Compound & Case & Functional & Result \\
\hline
second transition state of F⁻ attack on the SiGe model cluster GeH2(SiH3)-SiH3 in aqueous solution (Ge–Si cleavage pathway) & 2 further explicit waters, etchant at 1 mol/L, direct path with no adduct; at this point: H transfer & B3LYP-D4/C-PCM & Ge–Si distance to the leaving group 4.252 Å; magnitude of the imaginary vibrational frequency 1063 cm^-1 \\
second transition state in the aqueous cleavage of the Ge-Si bond of Ge(OH)2-Si on an edge of a ten-atom cage cut from silicon and capped with H, as on a (100) face, with Si elsewhere (a cluster model of SiGe) by HF2⁻ & 3 further explicit waters, etchant at 1 mol/L, associative path; at this point: Ge-Si breaks & B3LYP-D4/C-PCM & Ge–Si distance to the leaving group 3.748 Å; magnitude of the imaginary vibrational frequency 40 cm^-1 \\
GeH(OH)2-SiH3 cluster model of SiGe at the third transition state of germanium–silicon bond scission by NH2O⁻ in water & 3 further explicit waters, etchant at 1 mol/L, associative path; at this point: H transfer & B3LYP-D4/C-PCM & Ge–Si distance to the leaving group 4.194 Å; magnitude of the imaginary vibrational frequency 1116 cm^-1 \\
intermediate in the aqueous oxidation of the Ge-Si bond of Ge(SiH3)(OH)F-SiH3 (a cluster model of SiGe) by peracetic acid & 3 further explicit waters, etchant at 1 mol/L, multistep oxidation; at this point: with the bond whole & B3LYP-D4/C-PCM & Ge–Si distance to the leaving group 2.791 Å \\